DFT results

Compound  Symmetry  Functional  Result
CuMg6MnO8  P4/mmm, no. 123  r2SCAN+U  magnetisation 0.42 T; spin polarisation at Fermi level -43 %
C6H16Cl2N4O10  P2_1/c, no. 14  r2SCAN+rVV10  electron mass (at 17° from the normal to the bc plane) 3.3 m_e; electron mass (along b) 3.7 m_e; electron mass (at 17° from c) 34 m_e
LiGa4AlTe8  P-42m  r2SCAN+rVV10  energy above hull 19 meV/atom; cohesive energy 3.17 eV/atom; density 5.16 g/cm³; formation energy with spin-orbit coupling -0.482 eV/atom
Rb2LiMnCl5  Cmc2_1, no. 36  r2SCAN+U+rVV10  volume 26.6 Å³/atom
Sc5Mg24  I-43m, no. 217  r2SCAN meta-GGA  volume 22.9 Å³/atom
AgSe6I2  P-1, no. 2  r2SCAN+rVV10  electrons per atom (filled shells, Ag 4d) 9.7; band centre from the Fermi level (filled shells, Ag 4d) -3.91 eV; electrons per atom (filled shells, Se 4p) 4.0; electrons per atom (filled shells, I 5p) 5.4; band centre from the Fermi level (filled shells, I 5p) -1.86 eV
VSiAs  P4/nmm, no. 129  r2SCAN meta-GGA  nearest neighbours (Si–Si) 2.40 Å; nearest neighbours (V–Si) 2.53 Å; nearest neighbours (V–As) 2.59 Å
monoclinic AgSbS2  C2/c, no. 15  r2SCAN meta-GGA  bulk over shear modulus 2.35; longitudinal sound speed 2.83 km/s; transverse sound speed 1.47 km/s; mean sound speed 1.65 km/s; Debye temperature 170 K; minimum lattice thermal conductivity 0.38 W/(m K)